First-principles data

formula	symmetry	case	theory	result
W2TiMoS8	P3m1	ε_biax = +0.8% in the (0001) plane	BEEF-vdW	theoretical electronic band gap 0.0 eV
Sb8Se5STe6	Cm	-1.5% uniaxial strain along [100]	r²SCAN+D3(BJ)	mean atomic volume 29 Å³ per atom
SnGe2Se3	P21/m	-	HSE06	theoretical Eg (direct) 0.509 eV
W4AlGeC2	P-6m2	-	HSE06	elastic constant C33 394.2 GPa; elastic constant C44 110.5 GPa; polycrystalline Poisson's ratio ν (Hill average) 0.306; polycrystalline longitudinal sound velocity 5.251 km s⁻¹; polycrystalline shear wave velocity 2.777 km s⁻¹; elastic-constant Debye temperature TD 391.1 K
RbMgP	P4/nmm	-	PBEsol	E_f -0.6 eV atom⁻¹
Ti3C2N	Immm	-	vdW-DF3-opt2	N(E) within ~0.2 eV of EF 0.267 states/eV per atom
Kr	Fm-3m	at a pressure of 4 GPa	r²SCAN+D3(BJ)	mean atomic volume 32 Å³ per atom
Ga8P7Sb	I-42m	+1.6% biaxial strain in the (001) plane	PBEsol	directional harmonic mean hole mass ⟨1/mh*⟩⁻¹ 0.175 m_0; energy difference ΔE with respect to the unstrained lattice 4.028 meV/atom; average in-plane stress (tensile positive) 1.981 GPa
Li4NCl	R-3m	ε_biax = +3% in the (10-10) plane	PBE0@PBE	theoretical Eg (direct) 3.570 eV
Ti3Pb	Pm-3m	-	WC	mean atomic volume 18 Å³ per atom
LaAlTiO5	C2/c	ε_biax = +3% in the (001) plane	mBJ	theoretical electronic band gap 3.9 eV
Hg7In	Fm-3m	-	MS1	mean atomic volume 25 Å³ per atom
Pb3ZnS2Se2	R3m	-	mBEEF	theoretical electronic band gap 0.5 eV
Ca6HfS8	Fm-3m	+1.5% uniaxial strain along [111]	WC	theoretical Eg (direct) 2.123 eV
Ni7Sn	P-6m2	ε_biax = -1.2% in the (0001) plane	PBEsol	mean atomic volume 11 Å³ per atom
C4H8N2O4	C2/m	-	r²SCAN+D3(BJ)	wavenumber of the lowest-lying optical phonon at the Brillouin zone centre (negative if imaginary) 88.43 cm-1